Computed values

| Crystal | System | Functional | Remark | Result |
|---|---|---|---|---|
| metal–ligand bond cleavage on Rh(100) (Rh(cyclo[C(CHCH<sub>3</sub>)CHCHCHCH])(chd)* → Rh(chd)* + cyclo[C(CHCH<sub>3</sub>)CHCHCHCH]*) | chd: 1,3-cyclohexadiene | RPBE//rev-vdW-DF2 | this method puts whole depositions too far uphill; a bond is so stretched that an adsorbate may be little more than its pieces; an adsorbate's ring lies on the surface, and has nearly left its metal | reaction energy relative to isolated adsorbed species, without coadsorbate interactions -0.35 eV |
| reaction Ni(CH2CHCH2)(Cp)* → Ni(Cp)* + CH2CHCH2* on Al-terminated Ni2Al3(10-11) | - | optB88-vdW//rev-vdW-DF2 | this method puts whole depositions too far uphill | reaction energy relative to isolated adsorbed species, without coadsorbate interactions -3.54 eV |
| the reaction Ir(CH2CHCH2)3* + O* → Ir(CH2CHCH2)2* + CH2CH(CH2)O* on Ir(100) | - | RPBE//rev-vdW-DF2 | this method puts whole depositions too far uphill | reaction energy relative to isolated adsorbed species, without coadsorbate interactions -2.88 eV |
| CF<sub>2</sub>* dissociation to CF* + F* at the (110) surface of molybdenum | - | rev-vdW-DF2 | not checked against measurements | reaction energy relative to isolated adsorbed species, without coadsorbate interactions -2.37 eV |
| reaction Al(CH3CH(CH2)CH3)2(CH3)* → Al(CH3CH(CH2)CH3)2* + CH3* on Al-terminated D023-ZrAl3(110) | - | r2SCAN+rVV10//rev-vdW-DF2 | this method puts whole depositions too far uphill | reaction energy relative to isolated adsorbed species, without coadsorbate interactions 0.01 eV |
| reaction Al(hfac)I2* → AlI2* + hfac* on Al/Cu-terminated θ-CuAl2(101) | hfac: hexafluoroacetylacetonate | r2SCAN+rVV10//rev-vdW-DF2 | this method puts whole depositions too far uphill; the surface itself rearranges | reaction energy relative to isolated adsorbed species, without coadsorbate interactions 0.25 eV |
| a-Si<sub>3</sub>N<sub>4</sub> with 4.3 NH<sub>2</sub>/nm² and 4.3 NH/nm² | etch step (*N)2(*NH)SiF + HF(g) → (*N)(*NH)SiF2 + *NH (HF breaking the Si-N back bond (to *N), with a neighbouring group of the surface as the proton's relay), at the Si atom initially bonded to one F (1.61 Å) and three N (1.70, 1.78, 1.82 Å), 1.82 Å bond cleaved, 1.16 nm² surface cell | HSE06-D3(BJ)//r2SCAN+rVV10 | not checked against measurements; its edge-sharing tetrahedra may be unusually reactive; one patch of a glass that a learned potential made; one site of one small amorphous model; the surface is metastable, as it has a lower form | reaction energy ΔE<sub>r</sub> (product relative to isolated reactants) -2.06 eV |
| elementary step CH<sub>2</sub>CCH* + * → CH<sub>2</sub>* + CHC* on Al-terminated NiAl(100) | - | optB88-vdW//rev-vdW-DF2 | not checked against measurements | reaction energy relative to isolated adsorbed species, without coadsorbate interactions 0.20 eV |
| the reaction SiH3Cl* → SiH3* + Cl* on Si-terminated HfSi(210) (axes b < c < a) | - | RPBE//rev-vdW-DF2 | not checked against measurements | reaction energy relative to isolated adsorbed species, without coadsorbate interactions -0.52 eV |
| otherwise H-terminated Ge(110) | reaction SnCl3* + H* → SnCl2* + HCl(g) (elimination from an adsorbed fragment; the group's Cl leaves with the other site's H) at two bonded surface atoms (Ge-SnCl3 and Ge-H), 1.36 nm² slab cell | rev-vdW-DF2//r2SCAN+rVV10 | not checked against measurements | reaction energy to separated products at the most favorable site found 0.78 eV |
| otherwise H-terminated Si(110) | reaction Ge2H6(g) → GeH3* + GeH3* (dissociative adsorption) at two top atoms that face each other across a trough (bare Si and bare Si), 1.25 nm² slab cell | ωB97M-V//r2SCAN+rVV10 | not checked against measurements | ΔE<sub>rxn</sub> from the separated reactants to the product -2.76 eV |
| the reaction CH3CH2OH* → CH3CHOH* + H* on Ru(0001) precovered with 2.9 PF3 per nm² | 1.02 nm² cell | RPBE//rev-vdW-DF2 | not checked against measurements | reaction energy relative to isolated adsorbed species, without coadsorbate interactions 0.17 eV |
| reaction Al(CH3CH(CH2)CH3)(Me-amd)* → Al(Me-amd)* + CH3CH(CH2)CH3* on Al/Cu-terminated η2-CuAl(001) (axes b < c < a) | Me-amd: N,N'-dimethylacetamidinate | rev-vdW-DF2 | this method puts whole depositions too far uphill | reaction energy relative to isolated adsorbed species, without coadsorbate interactions 0.60 eV |